crystal & space group & system & theory & remark & result \\
\hline
rutile TiO2 & P42/mnm & Al on Ti's site next to Ga on Ti's site, charge -1, spin 1/2, about C1 symmetry, nucleus: O with 3 Ti at 1.94 to 1.98 Å, 2.73 Å from the atom with the most spin, mean of 2 alike & PBEsol on HSE06 geometries & this charge is never the stable one & isotropic ¹⁷O hyperfine coupling a -2.17 MHz; axial ¹⁷O hyperfine coupling b (A∥ = a + 2b) -5.32 MHz; quadrupole coupling eQVzz/h of ¹⁷O 1.18 MHz; net spin on the atom (in its Voronoi cell) 0.032 electrons \\
otherwise H-covered 3C-SiC(001)-2×1 & - & reaction F* + H* → HF(g) (recombinative desorption) at the two atoms of one dimer (Si-F and Si-H), 1.52 nm² cell & r²SCAN+rVV10 & not checked against measurements & reaction energy (to the separated products) 4.41 eV \\
fluorinated monoclinic HfO2(-111), with 18.3 F per nm² & - & one impact of a neutral 50 eV Ar atom, incident along the normal, aimed at a point 0.1 Å from the highest Hf atom, on a line that passes 0.54 Å from F 1.8 Å above the top and 0.10 Å from Hf at the top, slab at 0 K, depths below the host's highest atom, negative above it & r²SCAN molecular dynamics & one trajectory, not a mean & depth of the projectile (at 0.8 fs) -4.95 Å; depth of the projectile (at 5 fs) -4.30 Å; depth of the projectile (at 9.2 fs) -3.65 Å; depth of the projectile (at 13.7 fs) -3.01 Å; depth of the projectile (at 16.8 fs) -2.64 Å; depth of the projectile (at 20.1 fs) -2.35 Å \\
the reaction Rh(CH2CHCHCH2)(Cp)* → Rh(cyclo[CCHCHCHCH])(CH2CHCHCH2)* + H* on Rh(111) precovered with 5.7 NH per nm² & - & 1.57 nm² cell & rev-vdW-DF2 & - & C-H distance in the transition state (breaking bond) 1.61 Å; magnitude of the transition state's imaginary frequency (rigid slab) 740 cm-1; net Bader charge on the adsorbate in the transition state -0.30 e; zero-point correction to the forward barrier -0.14 eV \\
gas-phase ligand exchange RhCl3 + Si(CH3)3(N(CH3)2) → Rh(N(CH3)2)Cl2 + SiCl(CH3)3 & - & - & ωB97X-D3(BJ) & - & Si-N distance (reacting bond in the second reactant) 1.74 Å; Si-N Mayer bond order (reacting bond in the second reactant) 1.07; Hirshfeld charge on the Si in the second reactant 0.41 e \\
bare (100) face of Si with tilted dimers in p(2×2) periodicity & - & one impact of a neutral 25 eV Br atom, 0 K slab, normal-incidence trajectory whose line lies 1.79 Å from one Si at the top and 0.84 Å from another Si 1.4 Å under the top & PBEsol on r²SCAN geometries & not checked against measurements; a longer run might end differently; one trajectory, not a mean & lasting energy change (of the relaxed slab holding the Br and whatever left it, at rest, over the untouched slab and the free projectile) -1.82 eV \\
Ti(N(CH3)2)4-then-SiH2Cl2 thermal ALD process for TiSi on Si-terminated TiSi(210) (axes b < c < a) & - & doses: 10 Pa for 2 s then 100 Pa for 10 s, with 5 s purges & a mean-field microkinetic model on rev-vdW-DF2 (worse than guessing on published processes) & this model missed its lab check; growth from the precursor alone may be false; the model has no sink for the precursor's carbon, so any that stays limits growth; some by-products' volatility is assumed; saturation is unsure, as dense layers rebuild the surface; unlimited, CVD-like growth from an endless supply of gas, off the film's composition, with solid C favoured & net Si growth per cycle (200 °C) 0.44 atoms/nm²; net Ti growth per cycle (200 °C) 0.22 atoms/nm² \\
Ni(PF3)4_ad on the NiSi(111) facet terminated by both Ni and Si and already bearing CH3 at a surface density of 3.9 nm⁻² & - & lateral cell area: 1.54 nm² & optB88-vdW//rev-vdW-DF2 & the same calculation in rev-vdW-DF2 missed its lab check on clean surfaces & adsorption energy (negative if bound) -0.73 eV; change in adsorption energy from the clean surface (positive if weaker) 0.01 eV \\
Al2O3 (amorphous, bare surface) & - & surface Al atom (bonded to 3 O, and to N of the adsorbate; 0.2 Å below the adsorbate-free surface's top heavy atom) beside intact adsorbed NH3, θ = 0.90 nm⁻² & r²SCAN+rVV10 & one small patch, and a learned potential made the glass & shortest bond length Al-O 1.69 Å; longest bond length Al-O 1.80 Å; bond length Al-N (to the adsorbate) 2.00 Å \\
amorphous In-Ga-Zn-O (In:Ga:Zn = 1:2:1) & - & Zn atom (bonded to 4 O; 3.96 Å from the defect) at an O vacancy (charge +2; the missing O was bonded to 1 In, 1 Ga and 1 Zn; nearest metals Zn at 2.5 Å, In at 2.8 Å, Ga at 2.9 Å, Ga at 3.2 Å and Zn at 3.3 Å) & DFT-r2SCAN & not checked against measurements; a learned potential made the glass; without the cell's charged background, about 0.2 eV higher per unit of positive charge; with the core hole its sign may differ & initial-state Zn 1s binding-energy shift (relative to its element's mean in the defect-free film) 0.08 eV; initial-state Zn 1s binding-energy shift (relative to the same atom without the defect) 0.02 eV \\
short-circuited Ir/o-Hf0.5Zr0.5O2/Ir heterostructure (polar Pca2_1 phase, all layers (111)-oriented) & - & 6 cation planes thick, ordered alloy, fcc Ir strained to fit the film, abrupt single-domain model, polarization counted from cubic fluorite, with 1/2 O removed and 1/2 F added for each outermost cation at its top interface, polarized away from the top interface & PBEsol on r²SCAN+rVV10 geometries & not checked against measurements & out-of-plane electric field in the film (negative if it opposes the polarization) 2.7 MV/cm \\
non-crystalline SiO2 with 4.1 F atoms per square nanometre & - & etch step (*O)SiF3 + F(g) → *O• + SiF4(g) (F• breaking the last Si-O back bond, from the Si side; once the site has reacted with 2 HF), Si site, starting bonds (Å): F 1.56, F 1.57, F 1.57, O 1.60, cell 1.45 nm² & HSE06-D3(BJ)//r²SCAN+rVV10 & not checked against measurements; one patch of a glass that a learned potential made; one site of one small amorphous model; the surface is metastable, as it has a lower form & adsorption energy before reaction (negative if bound) -0.03 eV; reaction energy (from the separated reactants to the separated products) -0.35 eV; reaction energy (from the separated reactants to the adsorbed products, before desorption) -0.78 eV; desorption energy of the gaseous product 0.43 eV \\
Si(110) with all other surface sites terminated by H & - & reaction SnCl3* + H* → SnCl2* + HCl(g) (elimination from an adsorbed fragment; the group's Cl leaves with the other site's H, and its Sn atom bonds to that site) at two bonded surface atoms (Ge-SnCl3 and Ge-H), lateral cell size 1.25 nm² & rev-vdW-DF2//r²SCAN+rVV10 & not checked against measurements & reaction energy (to the separated products) 1.92 eV; reaction energy (to the adsorbed products, before desorption) 1.68 eV; desorption energy of the gaseous product 0.25 eV \\
MoF6 on the (0001) surface of θ-TaN with a full NH layer in the positions of the next N & - & molecular adsorbate, areal density 1.12 nm⁻² & r²SCAN+rVV10 & an idealized termination; a bond of the surface opens & shortest bond from adsorbate Mo to surface Ta 2.63 Å; shortest bond from adsorbate F to surface Ta 2.14 Å; shortest hydrogen bond (N-H···F, from the surface's H to the acceptor) 2.01 Å; largest change in Mo-F bond length on adsorption 0.294 Å \\
AlN(10-10) surface with one NH2 bonded to each topmost Al atom and one H to each topmost N atom & - & reaction N-H* + N-Al(NH2)2* → (N)2Al(NH2)* + NH3 (condensation; following N-H* + AlMe3 → N-AlMe2* + CH4 and then N-AlMe2* + NH3 → N-AlMe(NH2)* + CH4 and then N-AlMe(NH2)* + NH3 → N-Al(NH2)2* + CH4; the grafted Al is bonded to one N and one NH2 of the surface), lateral cell size 0.93 nm² & r²SCAN+rVV10 & may be largely strain & length of the new Al-N bond in the product 1.83 Å \\
amorphous In-Ga-Zn-O (In:Ga:Zn = 1:4:1) & - & In atom (bonded to 6 O at 2.10 to 2.25 Å), sample 4, generated by quenching, no defect introduced & DFT-r2SCAN & such values missed their lab check, which had only other elements; a learned potential made the glass & quadrupole coupling C_Q of ¹¹⁵In -60 MHz; field-gradient asymmetry η 0.48 \\